Calculated properties

When C16H16BrNO in No. 4 is calculated with r²SCAN+rVV10, the distance to the next valence band is 0.00 eV.

When Cs2SrPbSb2 in Ibam is calculated with r²SCAN+rVV10, the mean Bader charge (Cs) is 0.70 e, the mean Bader charge (Sr) is 1.33 e, the mean Bader charge (Pb) is 0.22 e and the mean Bader charge (Sb) is -1.47 e.

We ran r2SCAN on Zr2Sn3 in No. 12 and found that its states at the Fermi level per eV per atom of its element (Zr 4d) is 0.62, its states at the Fermi level per eV per atom of its element (Sn 5s) is 0.033 and its states at the Fermi level per eV per atom of its element (Sn 5p) is 0.15.

When K2LiCuCl6 in No. 14 is calculated with r²SCAN+rVV10, the quadrupole coupling size (Li) is 0.287 MHz, the highest NQR line (Li) is 0.144 MHz, the field gradient Vzz (Cu) is -18.1 ×10²¹ V/m², the field gradient's asymmetry (Cu) is 0.01, the quadrupole coupling size (Cu) is 96.4 MHz and the highest NQR line (Cu) is 48.2 MHz.